Zr2SnPt in Amm2, 3 + 3 superlattice
functional: HSE06
computed energy gap: 0.00 eV

BaSrCaSnO in Pmmm, 1 + 1 superlattice
functional: SG4
computed energy gap: 0.00 eV